Simulation summary

When a neutral Va_{Te} center in HfSbTe (C2/m) (30 atoms per supercell) is calculated with HSE06, the DOS near EF (about ±0.4 eV) is 0.172 states/eV per atom.
When the (101̄0) surface of CaNi₂Ga (P6₃/mmc) (10.6 Å thick film) is calculated with HISS, the theoretical bandgap energy is 0.00 eV.
We ran HSE06 on the (100) surface of Tl2HgBr4 (C2/m) (11.8 Å film) and found that its nearest-neighbor distance averaged over all atoms is 2.842 angstrom, its slab thickness between the outermost nuclei is 11.05 angstrom and its minimum atomic pair distance r_min is 2.540 angstrom.
We ran PET-OMat-S (machine-learned potential) on Fe2Ni3Al3 (Amm2) (remark: doubtful: the cell and its end members may not have kept one structure) and found that its mixing enthalpy with respect to Cmmm Fe₅Al₃ and Cmmm Ni₅Al₃ is -9.924 meV per atom.
We ran r2SCAN on a (010) slab of Rh₃CuZn₂ (around 13 Å thick, {110} surface in the parent cubic setting, substitutional Ni on the outermost Cu sites) (remark: doubtful) and found that its net magnetic moment μ is 0.29 Bohr magnetons per atom.
When Ta5MoN6 (P-6) is calculated with PBEsol, the K0 is 325 GPa.
We ran PBEsol on Mg2Eu (P63/mmc) and found that its net magnetic moment μ is 2.42 Bohr magnetons per atom.
We ran LDA on a neutral vanadium antisite on the Rh site in V₇Rh (Im3̄m) (in the rhodium-rich limit, using a cell of 32 atoms) (remark: doubtful: it includes the strain energy of another functional's geometry) and found that its E_f is 1.37 eV.
We ran HSE06 on the (110) surface of Y₄CoPd (C2/c) (12.7 Å thick film) and found that its theoretical bandgap energy is 0.00 eV.
When Mg₃Y₂Si₃N₈ (Pm) is calculated with WC, the theoretical largest Eg near the Fermi energy is 1.118 eV and the theoretical E_LUMO − E_HOMO is 1.118 eV.
When the (001) surface of CaCo4Sn6 (I-42m) (13.9 Å film) is calculated with r2SCAN, the electron work function is 4.59 eV.
We ran HSE06 on Ti₅Ru₄Cu (P4/m) and found that its theoretical bandgap energy is 0.00 eV.
We ran r2SCAN on the (100) surface of CaMnIrGe₂ (I4̄m2) (8.0 Å thick film) and found that its net magnetic moment μ is 0.70 Bohr magnetons per atom.
When Ca2Zn4In3Ga (P-4m2) is calculated with optPBE-vdW, the DOS near EF (about ±0.4 eV) is 0.371 states/eV per atom.
We ran PBEsol on IrZn₂Ge (P6₃/mmc) and found that its average volume per atom is 15.2 Å³ per atom.
When a neutral Caᵢ center in Ca₅NbN₄F₂ (Amm2) (36-atom host supercell, chemical potentials taken from the elemental phases) is calculated with HSE06 (remark: doubtful: it includes the strain energy of another functional's geometry), the E_f is 1.92 eV.
When Sr2Ag3GaAl4 (P-4m2) is calculated with PET-MAD-S 1.6 (machine-learned potential), the K0 is 59 GPa.
We ran rev-vdW-DF2 on an In_{Al} center (3-fold site) in IrAl₃ (P6₃/mmc) (16.7% In-doped) and found that its DOS near EF (about ±0.4 eV) is 0.252 states/eV per atom.
We ran LDA on a Si_{Al} center in κ-Co₃AlC (Pm3̄m) (12.5% Si-doped) and found that its DOS near EF (about ±0.4 eV) is 0.699 states/eV per atom.
We ran MS1 on PdTa2S4TeSe (Cm) and found that its DOS near EF (about ±0.4 eV) is 0.139 states/eV per atom.
We ran HSE06 on a Be_{Zn} center in chalcopyrite ZnSnAs₂ (1 out of 8) and found that its theoretical largest Eg near the Fermi energy is 0.838 eV and its theoretical E_LUMO − E_HOMO is 0.838 eV. Experimentally, undoped ZnSnAs2 (chalcopyrite, I-42d) has a band gap of 0.73 eV (300 K).
When a (110) film of ZrO2 (about 7 Å thick, with Se for the outermost O) is calculated with PBEsol (remark: doubtful: the gap is so narrow that the bands may be crossed or inverted), the theoretical bandgap energy is 0.07 eV.
We ran PBEsol on an Au_{Cu} center in Ca₂LaCu (P4mm) (1 out of 8) and found that its substitution energy is -1.45 eV.
We ran r2SCAN on TaNbCAs (P-3m1) and found that its DOS near EF (about ±0.4 eV) is 0.319 states/eV per atom.
When a Ta_{Ga} center in Ga₂S₂Te (I4₁md) (1 out of 16) is calculated with LDA, the net spin magnetisation per cell is 2 μ_B and the largest on-site spin moment is 0.980 μ_B.
When a neutral Li_{Sb} center in NaLi₂Sb (Fm3̄m) (32 atoms per supercell) is calculated with mBJ (remark: doubtful), the net spin magnetisation per cell is 2 μ_B.
When the (100) surface of BeCd₂SeTe₂ (I4̄m2) (8.5 Å thick film) is calculated with HSE06, the theoretical bandgap energy is 2.16 eV.
When Pd₁₃Te₃ (Fd3̄m) is calculated with PET-OMat-S (machine-learned potential), the formation energy from the elements is -0.24 eV atom⁻¹.
We ran r2SCAN on Cr₅Al (Cmmm) (remark: doubtful) and found that its net magnetic moment μ is 0.50 Bohr magnetons per atom.
We ran PBEsol on a neutral Pd_{In} center in MnPd₆In (P4/mmm) (32 atoms per supercell) and found that its DOS near EF (about ±0.4 eV) is 0.963 states/eV per atom, its spin polarization near EF is 3.42 %, its net spin magnetisation per cell is 17.96 μ_B and its largest on-site spin moment is 3.882 μ_B.
We ran TM on a neutral P_{Au} center (4-fold site) in Au₄GeP₁₀ (R3m) (30 atoms per supercell) and found that its DOS near EF (about ±0.4 eV) is 0.261 states/eV per atom.
When a neutral Hf_{Ti} center (site 2 of 2) in HfTi₂N₃ (P1̄) (24 atoms per supercell) is calculated with PBEsol, the DOS near EF (about ±0.4 eV) is 0.394 states/eV per atom.